Calculated properties

When the (010) surface plane of orthorhombic Ta3W2Mo (space group Cmmm) (film thickness 13.6 Å) is calculated with DFT (r2SCAN), the average nearest-neighbor distance is 2.752 Å, the slab thickness between the outermost nuclei is 11.32 Å and the closest atom–atom distance is 2.725 Å.